Computed values

SrZn2Si2 (P4/nmm); r2SCAN; states at the Fermi level per eV per atom of its element (Sr 4d) 0.13; states at the Fermi level per eV per atom of its element (Zn 3d) 0.013; states at the Fermi level per eV per atom of its element (Si 3p) 0.31
HfTiMoAu (P4mm, No. 99); r2SCAN; interband ε2 (3 eV) 19; interband ε2 (5 eV) 8.9
YRuIn5 (P4/mmm); r2SCAN; plasma frequency 4.37 eV; rms Fermi velocity 6.60 ×10⁵ m/s; resistivity times mean free path 17.8 ×10⁻¹⁶ Ω m²; lowest plasma frequency 4.08 eV; highest plasma frequency 4.50 eV; resistivity times mean free path along best axis 16.4 ×10⁻¹⁶ Ω m²
C₅H₆N₂O₂S (P1̄, No. 2); r²SCAN+rVV10; shear modulus 5.1 GPa; Young's modulus 13.7 GPa; Poisson ratio 0.34; density 1.70 g/cm³; hydrostatic bulk modulus 13.2 GPa; universal anisotropy index 5.5
Sc3AuSi3 (C2/m); r2SCAN; plasma frequency 2.14 eV; rms Fermi velocity 2.76 ×10⁵ m/s; resistivity times mean free path 32.4 ×10⁻¹⁶ Ω m²; lowest plasma frequency 1.87 eV; highest plasma frequency 2.60 eV; resistivity times mean free path along best axis 21.7 ×10⁻¹⁶ Ω m²
Y₂Pt₄Zn₃Al (P4̄m2, No. 115); r2SCAN; resistivity times mean free path along worst axis 18.2 ×10⁻¹⁶ Ω m²
B2 LuHg; r2SCAN; mean Bader charge (Lu) 1.60 e; mean Bader charge (Hg) -1.60 e
Sr2CoSbO6 (P21/c); r²SCAN+U; mean Bader charge (Sr) 1.63 e; mean Bader charge (Co) 1.79 e; mean Bader charge (Sb) 3.04 e; mean Bader charge (O) -1.35 e
Pt₂BrCl (R3m, No. 160); r²SCAN+rVV10; electrons per atom (filled shells, Pt 5d) 8.7; band centre from the valence band top (filled shells, Pt 5d) -2.84 eV; electrons per atom (filled shells, Br 4p) 5.2; band centre from the valence band top (filled shells, Br 4p) -4.02 eV; electrons per atom (filled shells, Cl 3p) 5.4; band centre from the valence band top (filled shells, Cl 3p) -4.40 eV
C₁₄H₁₇NO₂ (P2₁, No. 4); r²SCAN+rVV10; energy of formation -0.18 eV per atom
YCuAg₂ (Cmcm, No. 63); r2SCAN; elastic constant (C44) 30.0 GPa; elastic constant (C55) 44.5 GPa; elastic constant (C66) 42.0 GPa
CaLaPdGe₂ (C2/m, No. 12); r2SCAN; unscreened plasma energy of free electrons 2.64 eV; least unscreened plasma energy over polarisations 1.89 eV; lowest plasmon 13.03 eV; sunlight absorbed by an opaque piece 53 %; daylight through a 10 nm film 34 %; width of hyperbolic range 0.00 eV